formula & symmetry & experimental value & theory & formation energy [eV per atom] \\
\hline
IrP3H3 & C2/m & - & r2SCAN & -0.33 \\
LaMn2GeN & Cmcm & - & r2SCAN & -0.89 \\
Ra2TiPoO6 & I4mm & - & r2SCANh & -2.59 \\
LaHf2TaO8 & P2 & - & r2SCAN & -3.59 \\
Hf2Re3Os & Ama2 & - & r2SCAN & -0.44 \\
PaUV & P6_3/mmc & - & PBE & 0.07 \\
MoIBr3 & P-1 & - & r2SCAN+rVV10 & -0.59 \\
GdIr3 & P6_3/mmc & - & r2SCAN & -0.61 \\
CaCd(CO3)2 & R32 & - & r2SCAN & -1.94 \\
Ti2V2Mo5C9 & P-6m2 & - & r2SCAN & -0.43 \\
AgBi2O2Cl3 & I4/mmm & - & r2SCAN+rVV10 & -1.27 \\
tantalum dinitride & C2/m & - & r2SCAN & -0.96 \\
K2Pt4Si & I-4m2 & - & r2SCAN & -0.31 \\
Na4Mn3As2Se2 & Cmm2 & - & r2SCAN & -0.82 \\
Li4CoO3(O2) & C2/m & - & r2SCAN+U & -1.61 \\
La2TmMg & P4/mmm & - & PBE & 0.01 \\
AgSi2BP4 & I-42m & - & HSEsol & -0.18 \\
LiMg2Rh & Fm-3m & - & r2SCAN & -0.36 \\
Fe5AsS4 & P4/n & - & r2SCAN+rVV10 & -0.39 \\
K3Au3Bi2 & I-43m & - & r2SCAN+rVV10 & -0.26 \\
Ra3Bi2O6 & Cmcm & - & r2SCAN & -2.11 \\
Li2Mn(OH)6 & P31c & - & r2SCAN+rVV10 & -1.51 \\
In2TeO6 & P321 & - & r2SCAN+rVV10 & -1.65 \\
ZnMoCl4 & C2/c & - & r2SCAN+U+rVV10 & -1.15 \\
Al2Se3 & Cc & Al2Se3 (phase not stated): formation enthalpy -542.7 kJ/mol (298 K) & HSEsol & -0.98 \\
GeIrS & P2_1/c & - & PBE & -0.46 \\
RbTlAu2S4 & P4/mnc & - & HSE06 & -0.39 \\
LiAg2TiCl6 & C2/m & - & r2SCAN+U+rVV10 & -1.39 \\
NiO(OH) & Cmc21 & NiO(OH) (phase not stated): formation enthalpy -391.2 kJ/mol (298 K) & r2SCAN & -1.04 \\
PdGeF8 & Imm2 & - & r2SCAN & -1.92 \\
MnRuCl6 & C2/c & - & r2SCAN+rVV10 & -1.14 \\
Rb2V2HCl5 & Amm2 & - & r2SCAN+U+rVV10 & -1.65 \\